DFT results

| crystal | symmetry | functional | depth of the polar well [meV per atom] | barrier to reversing the polarisation [meV per atom] |
|---|---|---|---|---|
| Br₃ClCuLi₃ | P3m1, No. 156 | r2SCAN, an upper bound | 34.4 | 34.4 |